Simulation summary

compound & symmetry & functional & remark & result & lab value \\
\hline
Ni5Sb & C2/m & r2SCAN & the magnetic order is undecided & total magnetic moment per atom 0.3 μ_B/atom & - \\
CrLiO₂ & Fd3̄m & r2SCAN+U & - & crystal density 4.34 g/cm3; energy above the lowest-energy combination of other phases -138 meV/atom & - \\
GdScSb & P4/nmm & r2SCAN & - & total magnetic moment per atom 0.2 μ_B/atom & - \\
Ag3Co(CN)6 & C2/m & r2SCAN & - & total magnetic moment per atom 0.0 μ_B/atom & - \\
alpha-AlCaF₅ & - & PBE & - & E_form -3.7 eV per atom & - \\
CoGeSc & Pnma & r2SCAN & - & largest atomic magnetic moment 0.98 Bohr magnetons; saturation magnetization 0.00 T; spin polarization ratio at the Fermi energy (absolute value) 0.0 %; FM stabilisation energy against the most favourable competing order -38 meV per magnetic atom & - \\
PbI2 & Pa-3 & r2SCAN+rVV10 & - & E_form -0.7 eV per atom & PbI2 (P-3m1): formation enthalpy -175.48 kJ/mol (298 K) \\
CoCs₂O₄Sr & P2₁/m & r2SCAN+U & - & crystal density 4.69 g/cm3; energy above the lowest-energy combination of other phases 8 meV/atom & - \\